Simulation summary

formula, space group, system, method, result
rutile VO₂, -, "+2.4% uniaxial strain along [001], other dimensions held", DFT-PBEsol, electronic DOS in a window of about ±0.2 eV centered on the Fermi energy 0.531 states/eV per atom; spin polarisation in the vicinity of the Fermi level 95.75 %; highest spin moment of any atom 1.041 μB; E(ε) − E(0) 7.260 meV per atom; longitudinal stress in uniaxial tension (+) or compression (−) 10.40 GPa
trigonal Ti₅Mn₂Os₂₁, "P-3m1, No. 164", -, DFT-PBE, lattice parameter a 5.457 Å; lattice parameter c 15.54 Å